Simulation summary

the aqueous oxidation of the Ge-Ge bond of GeH(GeH3)(OH)-GeH3 (a cluster model of germanium) by peracetic acid with HF (3 further explicit waters, etchant at 1 mol/L, its parts already together, multistep oxidation) was studied in r²SCAN-D4/SMD//B3LYP-D4 (remark: this method missed its lab check), where its Gibbs free energy of the reactant complex relative to the separated reactants at 25 °C equals 17.2 kJ/mol, its Gibbs free energy change for forming the intermediate adduct from the separated reactants at 25 °C equals 28.0 kJ/mol, its ΔG of the second saddle point relative to separated reactants, 2 new Ge-O bonds, Ge-Ge and O-O bond rupture, 25 °C equals 59.0 kJ/mol and its G_rel of the product complex (25 °C, reference: infinitely separated reactants) equals -351.7 kJ/mol.
aqueous Ge-O scission with HF as the etching species (Ge(OH)3-OGe(OH)3 cluster for GeO2) (4 added explicit waters, c(etchant) = 1 mol/L, along the associative path) was studied in r²SCAN-D4/SMD//B3LYP-D4 (remark: this method missed its lab check), where its Gibbs free energy of the reactant complex relative to the separated reactants at 25 °C equals 1.5 kJ/mol, its ΔG‡(TS1) vs. separated reactants (Ge–F formation, 25 °C) equals 17.9 kJ/mol, its Gibbs free energy change for forming the intermediate adduct from the separated reactants at 25 °C equals -2.0 kJ/mol, its Gibbs free energy ΔG at 25 °C of the second transition state, in which the Ge–O bond breaks and H is transferred, referenced to infinitely separated reactants equals 22.2 kJ/mol and its G_rel of the product complex (25 °C, reference: infinitely separated reactants) equals 2.8 kJ/mol.
the In-O bond cleavage of cluster In(OH)2(H2O)-OIn(OH)2(H2O) (modelling In2O3) by aqueous oxalic acid (3 added explicit waters, c(etchant) = 1 mol/L, via initial addition of the new group to the metal) was studied in r²SCAN-D4/SMD//B3LYP-D4 (remark: this method missed its lab check; includes the metal's uptake of water; the metal may hold too few waters; forms with a further bridge, which can be much lower, were left out), where its Gibbs free energy of the reactant complex relative to the separated reactants at 25 °C equals -121.6 kJ/mol, its ΔG‡(TS1) vs. separated reactants (In–O formation, 25 °C) equals -98.4 kJ/mol and its Gibbs free energy change ΔG on going from the separated reactants to the second TS (In–O bond formation) at 25 °C equals -113.2 kJ/mol.
aqueous-phase W–O bond scission in the WO3 cluster model WO2(OH)-OWO2OH by HO2⁻ without O–O cleavage in the anion (3 added explicit waters, c(etchant) = 1 mol/L, via initial addition of the new group to the metal) was studied in ωB97M-V/SMD//B3LYP-D4 (remark: this method missed its lab check; includes the metal's uptake of water; the metal may hold too few waters; forms with a further bridge, which can be much lower, were left out), where its Gibbs free energy of the reactant complex relative to the separated reactants at 25 °C equals -113.5 kJ/mol, its ΔG‡(TS1) vs. separated reactants (W–O formation, 25 °C) equals -94.8 kJ/mol, its ΔG(separated reactants → intermediate) at 25 °C, with the bond still intact and a new ligand other than water on the metal equals -101.4 kJ/mol, its ΔG(isolated reactants → transition state 2) for cleavage of the W–O bond at 25 °C equals -66.4 kJ/mol and its G_rel of the product complex (25 °C, reference: infinitely separated reactants) equals -81.4 kJ/mol.
the aqueous-phase scission of the Si-C linkage by OH⁻ in the Si(OH)3-CH3 cluster representing an organosilicate low-κ dielectric (6 added explicit waters, c(etchant) = 1 mol/L, along the associative path) was studied in ωB97M-V/C-PCM//B3LYP-D4 (remark: this method missed its lab check), where its Gibbs free energy of the reactant complex relative to the separated reactants at 25 °C equals -12.6 kJ/mol, its activation free energy ΔG‡ from the isolated reactants to TS1 at 25 °C (H transfer with formation of the Si-O bond) equals 52.5 kJ/mol, its Gibbs free energy change for forming the intermediate adduct from the separated reactants at 25 °C equals 31.3 kJ/mol, its Gibbs energy at 25 °C of the second transition state, where the Si–C bond is cleaved and hydrogen is transferred, referenced to infinitely separated reactants equals 121.1 kJ/mol and its G_rel of the product complex (25 °C, reference: infinitely separated reactants) equals -103.6 kJ/mol.
Within r²SCAN-D4/SMD//B3LYP-D4, aqueous Si-Br bond breaking on post-halogen-etch Si (Si(SiH3)3-Br cluster) with HF as the attacking species (4 added explicit waters, c(etchant) = 1 mol/L, along the associative path) (remark: this method missed its lab check) is found to have a Gibbs free energy of the reactant complex relative to the separated reactants at 25 °C of 33.2 kJ/mol, a Gibbs free energy change for forming the intermediate adduct from the separated reactants at 25 °C of -1.2 kJ/mol and a G_rel of the product complex (25 °C, reference: infinitely separated reactants) of -19.3 kJ/mol.
Within ωB97M-V/C-PCM//B3LYP-D4, the aqueous Si-Si cleavage reaction between HF and the SiH(SiH3)2-SiH3 cluster model of silicon (reactants plus 2 explicit H2O, etchant conc. 1 M, direct non-adduct route) (remark: this method missed its lab check) is found to have a Gibbs free energy of the reactant complex relative to the separated reactants at 25 °C of 38.9 kJ/mol, a G(TS) − G(separated reactants) at 25 °C for forming Si-F, breaking Si-Si and transferring 3 H of 151.4 kJ/mol and a G_rel of the product complex (25 °C, reference: infinitely separated reactants) of -38.6 kJ/mol.
the solution-phase Si-Si bond oxidation of Si(OH)3-SiH2F (Si cluster model, oxidizer: H2O2, solvent: water) (stepwise oxidation mechanism, 3 additional explicit waters, etchant concentration 1 mol/L) was studied in ωB97M-V/SMD//B3LYP-D4 (remark: this method missed its lab check), where its Gibbs free energy of the reactant complex relative to the separated reactants at 25 °C equals 12.7 kJ/mol, its Gibbs energy change on forming the intermediate (bond not yet broken) from the isolated reactants at 25 °C equals 42.0 kJ/mol, its Gibbs energy of the second transition state relative to the separated reactants (2 Si-O bonds form, Si-Si breaks, O-O breaks and H transfer, 25 °C) equals 65.6 kJ/mol and its G_rel of the product complex (25 °C, reference: infinitely separated reactants) equals -569.8 kJ/mol.
Within ωB97M-V/SMD//B3LYP-D4, the aqueous cleavage of the Si-O bond of Si(CH2OH)(OH)2-OSiH3 (a cluster model of a low-k film or a silane's monolayer) by water (helped by H3PO4) (3 further explicit waters, etchant at 1 mol/L, associative path) (remark: this method missed its lab check) is found to have a Gibbs free energy of the reactant complex relative to the separated reactants at 25 °C of 6.8 kJ/mol, a Gibbs free energy change for forming the intermediate adduct from the separated reactants at 25 °C of 71.4 kJ/mol, a Gibbs free energy ΔG at 25 °C of the second transition state, in which the Si–O bond breaks and H is transferred, referenced to infinitely separated reactants of 76.1 kJ/mol and a G_rel of the product complex (25 °C, reference: infinitely separated reactants) of 24.5 kJ/mol.
the Ge–H oxidation reaction between GeH3-H and H2SO5 in water (3 additional explicit water molecules, 1 M preassociated etchant, single-step oxidation) was studied in ωB97M-V/C-PCM//B3LYP-D4 (remark: this method missed its lab check), where its Gibbs free energy of the reactant complex relative to the separated reactants at 25 °C equals 35.3 kJ/mol and its G_rel of the product complex (25 °C, reference: infinitely separated reactants) equals -360.0 kJ/mol.
HF2⁻-mediated Si-Si bond rupture of Si(OH)3-SiH2BH3⁻ in aqueous solution, a cluster model of p-type (B-doped) Si (3 added explicit waters, c(etchant) = 1 mol/L, along the associative path) was studied in ωB97M-V/SMD//B3LYP-D4 (remark: this method missed its lab check; continuum solvation is poor at so high a charge), where its Gibbs free energy of the reactant complex relative to the separated reactants at 25 °C equals 14.7 kJ/mol, its ΔG‡(TS1) vs. separated reactants (Si–F formation, 25 °C) equals 59.5 kJ/mol, its Gibbs free energy change for forming the intermediate adduct from the separated reactants at 25 °C equals 49.4 kJ/mol, its ΔG(TS2) vs. separated reactants (Si-Si breaks, H transfer, 25 °C) equals 124.8 kJ/mol and its G_rel of the product complex (25 °C, reference: infinitely separated reactants) equals -113.3 kJ/mol.
HF2⁻-induced Si–Si cleavage of SiH(SiH3)2-SiH3 in water (cluster model for Si) (6 added explicit waters, c(etchant) = 1 mol/L, along the associative path) was studied in ωB97M-V/SMD//B3LYP-D4 (remark: this method missed its lab check), where its Gibbs free energy of the reactant complex relative to the separated reactants at 25 °C equals 32.3 kJ/mol, its ΔG‡(TS1) vs. separated reactants (Si–F formation, 25 °C) equals 82.9 kJ/mol, its Gibbs free energy of the first intermediate (adduct) relative to the separated reactants at 25 °C equals 71.6 kJ/mol, its ΔG(IM2) relative to isolated reactants (bond cleaved, new group on central atom, T = 25 °C) equals 111.7 kJ/mol, its Gibbs free energy of TS3 (2 H transfers) relative to the separated reactants at 25 °C equals 121.9 kJ/mol and its G_rel of the product complex (25 °C, reference: infinitely separated reactants) equals -46.9 kJ/mol.